Computed values

Q: What does DFT-HSE06 give for ordered K0.375Na0.625Cl (R-3m, rhombohedral)?
A: The computed smallest valence-to-conduction band separation at the same k-point is 6.45 eV and the computed Eg (with SOC) is 6.42 eV.

Q: What does DFT-HSE06 give for Ca1 Mg4 O12 V3 (Cc, monoclinic)?
A: The computed smallest valence-to-conduction band separation at the same k-point is 2.73 eV.